When an O atom (bonded to 4 In; 3.11 Å from the defect) at interstitial H (charge +1; as a hydroxyl; nearest metals Zn at 2.4 Å, In at 2.6 Å, Ga at 2.6 Å, In at 2.8 Å and In at 3.1 Å) in a-In–Ga–Zn–O with cation ratio In:Ga:Zn = 5:1:3 is calculated with LAK on r2SCAN geometries (remark: such values missed their lab check; a learned potential made the glass), the electric quadrupole coupling constant C_Q of the O-17 nucleus is -2.72 MHz. When a Ga atom (bonded to 4 O; to 5 O without the defect; 3.43 Å from the defect) at an O vacancy holding one H (charge -1; as H on metal; the missing O was bonded to 1 Ga and 3 Zn; nearest metals Ga at 1.7 Å, Zn at 2.0 Å, Zn at 2.5 Å, Zn at 2.6 Å and Zn at 3.3 Å) in a-In–Ga–Zn–O with cation ratio In:Ga:Zn = 1:1:4 is calculated with DFT-r2SCAN (remark: not checked against measurements; a learned potential made the glass; it may ionize in a larger cell; metals trap two of the electrons, and in HSE06 such forms are almost never as stable as charge +1; includes a lasting rearrangement of the glass; without the cell's charged background, about 0.2 eV higher per unit of positive charge; with the core hole its sign may differ), the Ga 1s binding energy shift without final-state effects, relative to the Ga average in the defect-free film is -0.20 eV and the Ga 1s binding energy shift without final-state effects, relative to the same atom in the absence of the defect is -0.10 eV. When bis(ethylbenzene)molybdenum adsorbed on a full inhibitor layer of pyridine (bound by pyridine → C5H4N* + ½ H2; 4.5 per nm²), less one molecule per cell, on TiN(100) (clean surface) (in-plane cell area 1.78 nm²) is calculated with r2SCAN+rVV10, the shortest H···H distance between the molecule and an inhibitor is 2.20 Å, the height of the precursor Mo atom above the topmost heavy atom of the undisturbed layer is 3.6 Å and the net charge of the adsorbed molecule by Bader charge analysis is 0.00 e. We ran r2SCAN+rVV10 on In(CH3)3/GaN(10-10) (clean surface) (molecularly adsorbed at 1.01 per nm²) (remark: at best metastable, as a reacted form is lower in r2SCAN+rVV10) and found that its d_min(In_ads-N_surf) is 2.32 Å, its largest Δr(In–C) upon adsorption is 0.075 Å and its largest Δr(C–H) upon adsorption is 0.010 Å. When CH3CHNHCH3* on Rh(111) is calculated with rev-vdW-DF2, the q_ads (Bader) is 0.06 e, the adsorption-induced work function change at a coverage of one adsorbate per 1.01 nm² is -1.10 eV and the highest harmonic wavenumber of the adsorbate is 3307 cm-1. We ran r2SCAN+rVV10 on the etch step (*Si)GeH2Cl → *SiCl + GeH2(g) (GeH2 leaving) on Si(111), with one H on each top Si atom (1.15 nm² cell) and found that its length of the newly formed Si-Cl bond in the product is 2.09 Å. When the reaction Si-Si + HF → Si-F + H-Si of one molecule with one Si-Si bond in silicon-rich amorphous SiN:H network in which H makes up 13% of the atoms (Si52N56H16 cell) (at one 2.56 Å bond picked for a low transition state, with the attacked Si bonded to 1 H, 2 N and 1 Si, and the leaving Si to 1 N and 3 Si at angles of 89°, 118° and 126° to the bond, at the transition state) is calculated with r2SCAN+rVV10 (remark: the glass is a bond-switching model; other bonds change too; the highest of 4 saddles; a higher saddle may lie on the way), the Bader charge on the attacked Si atom is 2.15 e, the Bader charge of the leaving silicon is 0.86 e, the QTAIM charge of the molecule's F atom is -0.78 e and the q_Bader(transferred H) is 0.33 e. When the gas-phase DEA pathway of RhBr(CO)3 with RhBr(CO)2⁻ as the ionic fragment and CO as the neutral fragment is calculated with PBE0-D3(BJ)//ωB97X-D3(BJ) (remark: not checked against measurements), the thermochemical threshold at 0 K is -0.87 eV. We ran RPBE//rev-vdW-DF2 on NH2NH adsorbed on Mo(110) precovered with 8.0 O per nm² (1.12 nm² cell) (remark: the same calculation in rev-vdW-DF2 missed its lab check on clean surfaces) and found that its formation energy with NH3(g) and H2(g) as reference states is 0.94 eV and its E_ads − E_ads(clean surface), positive if weaker is 0.38 eV. When an O atom (bonded to 2 In and 2 Zn at 2.04 to 2.17 Å) in amorphous InGaZnO4 (cooled at 3 K/ps) (defect-free, quenched sample 5) is calculated with DFT-r2SCAN (remark: such values missed their lab check; a learned potential made the glass), the electric quadrupole coupling constant C_Q of the O-17 nucleus is 3.34 MHz and the asymmetry parameter of the nuclear quadrupole interaction is 0.57. We ran r2SCAN+rVV10 on a slab model of the tetragonal HfO2 (100) surface (P42/nmc, free-standing, 8 cation layers) (indexed with a = 3.6 Å, b = 3.6 Å, c = 5.2 Å, 1 × (3 O → 2 N) per face per 37 Å² cell) (remark: not checked against measurements; it may have no barrier to the lower form; rough, as the bare film leaves this phase; only metastable) and found that its reaction energy per 3 O replaced by 2 N in the bare film, consuming NH3 and releasing H2O (negative if favorable) is 5.199 eV. We ran PBEsol ΔSCF on r2SCAN geometries on substitutional silicon on the zinc site adjacent to substitutional sodium on the zinc site in ZnO (charge +1, atom: Si with 4 O at 1.63 to 1.67 Å, part of the defect) (remark: such values missed their lab check; the frozen core may make Si's shifts 10 to 20% too large) and found that its Si 2p binding energy minus that of silicon substituting for zinc in charge state +2 is -0.45 eV. When a free-standing (010) slab of monoclinic (P21/c) Hf0.5Zr0.5O2 with 6 cation layers (alternating Hf/Zr planes, under +1.5% in-plane biaxial strain, no adsorbates) is calculated with r2SCAN+rVV10 (remark: not checked against measurements), the average bond length of 2-fold coordinated surface O is 1.99 Å, the average Bader charge on surface O atoms bonded to 2 cations is -1.24 e, the average bond length of 4-fold coordinated surface O is 2.24 Å and the average Bader charge on surface O atoms bonded to 4 cations is -1.38 e. When the reaction O-H* + MoCl5 → O-MoCl4* + HCl at a full inhibitor layer of aniline (bound by aniline + OH* → C6H6N* + H2O; 4.5 per nm²) on amorphous Al2O3 surface with an OH density of 7.2 nm⁻² (in-plane cell area 1.11 nm²) is calculated with optB88-vdW//r2SCAN+rVV10 (remark: not checked against measurements; from a constrained structure, not a true saddle; one patch of a glass that a learned potential made; the slab has a lower form), the energy of the transition state with respect to the separated reactants is 3.59 eV, the energy barrier with respect to the adsorbed state is 4.34 eV and the ETS(inhibited) − ETS(uninhibited), each at its best site is 4.82 eV. We ran ωB97X-D3(BJ) on gaseous Sn(OH)(OiPr)⁺ (doublet, cation of: hydroxo(isopropoxo)tin) and found that its distance from the Sn centre to the nearest ligand O atom is 1.938 Å, its longest Sn–O distance from the central atom to a ligand is 2.219 Å and its angle between two Sn–O bonds is 84 deg. We ran DFT-r2SCAN on HfO2:Ti (Pca2₁, Ti on 6.25% of cation sites) ((001) film, in-plane biaxial strain -3%, a single quasi-random Hf30Ti2O64 configuration) (remark: not checked against measurements) and found that its mean static dielectric constant at fixed strain is 21.0, its εzz^S (static, z along the film normal) is 22.2, its mean electronic dielectric constant is 4.87, its low-frequency dielectric constant along [100], the long axis, at constant strain is 18.7, its static dielectric tensor component ε22 at constant strain is 21.9 and its polar-axis (c) static dielectric constant, strain-clamped is 22.2. We ran DFT-HSE06 on an O vacancy near the interface of amorphous SiO2 on amorphous InGaZnO4 (model 2) (5.7 Å into the amorphous SiO2 from interface 1, at a site bonded to 2 Si) (remark: one site in one model) and found that its total spin magnetisation in charge state +1 is 1 μ_B, its nearest Si–Si spacing across the vacancy for q = +1 is 2.83 Å and its peak single-atom spin from Hirshfeld population analysis, on Si, in the +1 charge state is 0.31 μ_B. We ran DFT-PBEsol on the band of the rock of NH2 bonded to two Si (one mode per cell) at the reacting site before the step N-MoF5* + NH3 → N-MoF4(NH2)* + HF (earlier: MoF6 binds at N-H and loses F as HF; one surface proton had also moved) on β-Si3N4(0001) with 6.0 NH2 and 6.0 NH per nm² (1.5 nm² cell) (remark: not checked against measurements; less sure, as it couples to atoms that were held; rough, from few k-points) and found that its infrared band strength per cell, summed over the two in-plane axes is 110 km/mol. We ran harmonic transition-state theory on optB88-vdW//rev-vdW-DF2 on the reaction Ru(PF3)* → Ru* + PF3* on Ru(0001) precovered with 5.9 CO per nm² (1.02 nm² cell) (remark: the same calculation in rev-vdW-DF2 missed its lab check on clean surfaces' barriers) and found that its log10 of the rate constant of the forward reaction in s⁻¹ at 200 °C is 8.8, its log10 of the rate constant of the forward reaction in s⁻¹ at 300 °C is 9.4, its log10 of the rate constant of the forward reaction in s⁻¹ at 400 °C is 9.8 and its base-10 logarithm of the per-site reverse rate constant in s⁻¹ at 300 °C and unit coverages is 7.7. We ran ωB97X-D3(BJ) on vapor-phase SiH2 insertion into a bond of SiCl4 producing SiH2ClSiCl3 and found that its d(Si-Cl) for the reacting bond of reactant 1 is 2.02 Å, its MBO(Si–Cl) for the reacting bond in the first reactant is 1.25 and its Hirshfeld atomic charge on silicon in reactant 1 is 0.34 e. We ran r2SCAN with HSE06 band edges on substitutional chromium on the gallium site in monoclinic Ga2O3 (4i Wyckoff site, 6 O neighbours, mean distance 2.00 Å) (remark: this method missed its lab check on levels) and found that its ZPL (e⁻ capture at q = +1) is 2.51 eV, its lattice relaxation energy for electron capture by the +1 charge state is 0.83 eV, its mean phonon energy Eph for capture of an electron by the +1 charge state is 82 meV, its lower-bound estimate of the Huang–Rhys parameter S for electron trapping in charge state +1 is 10.1, its classical barrier for electron capture by multiphonon emission at a center of charge +1 is 0.85 eV and its emission linewidth at 300 K for electron capture by the +1 charge state is 0.64 eV. When the reaction O-H* + SiH3Me → O-SiH2Me* + H2 (first ligand exchange) on amorphous SiO2 with 4.1 OH per nm² (1.45 nm² cell) is calculated with HSE06-D3(BJ)//r2SCAN+rVV10 with a ωB97M-V cluster correction (remark: not checked against measurements; one patch of a glass that a learned potential made), the reactant adsorption energy (negative if bound) is -0.57 eV, the reaction energy from separated reactants to separated products is -1.13 eV, the E(adsorbed products before desorption) − E(separated reactants) is -1.19 eV and the energy required to desorb the gaseous product is 0.05 eV. When an O atom (bonded to 2 In and 1 Ga; 2.86 Å from the defect) at an O vacancy (charge +2; the missing O was bonded to 1 In, 1 Ga and 1 Zn; nearest metals Zn at 2.1 Å, Ga at 2.7 Å, In at 2.9 Å, Zn at 3.4 Å and Ga at 3.5 Å) in a-In–Ga–Zn–O with cation ratio In:Ga:Zn = 1:2:1 is calculated with DFT-r2SCAN (remark: not checked against measurements; a learned potential made the glass; includes a lasting rearrangement of the glass; without the cell's charged background, about 0.2 eV higher per unit of positive charge; with the core hole its sign may differ), the O 1s binding energy shift without final-state effects, relative to the O average in the defect-free film is 0.04 eV and the O 1s binding energy shift without final-state effects, relative to the same atom in the absence of the defect is 0.12 eV. When an In atom (neighbours O at 2.09, 2.17, 2.18, 2.21, 2.34 and 2.54 Å; nearest metal Zn at 3.07 Å; 3.59 Å from the defect) at an O vacancy (charge +2; the missing O was bonded to 2 In and 2 Zn; nearest metals In at 2.4 Å, Zn at 2.7 Å, In at 2.8 Å, Zn at 3.2 Å and In at 3.6 Å) in a-In–Ga–Zn–O with cation ratio In:Ga:Zn = 2:1:2 is calculated with HSE06 ΔSCF on r2SCAN geometries (remark: not checked against measurements; a learned potential made the glass; includes a lasting rearrangement of the glass; without the cell's charged background, about 0.2 eV higher per unit of positive charge), the In 3d BE shift vs. mean In BE of the defect-free film is 0.32 eV.